O vacancy complexed with NH near the o-Hf₀.₅Zr₀.₅O₂(100)/a-SiO₂ heterointerface, 0.3 Å into the orthorhombic Hf0.5Zr0.5O2 from interface 1 | TASK (remark: one site in one model; shallow levels aren't counted; the passivant doesn't stay bonded at the defect; includes a wider rearrangement of the stack; its depth differs with its charge) | thermodynamically stable charge state at E_F = E_VBM of orthorhombic Hf₀.₅Zr₀.₅O₂: 5 e | stable charge q for E_F at the CBM of orthorhombic Hf₀.₅Zr₀.₅O₂: -1 e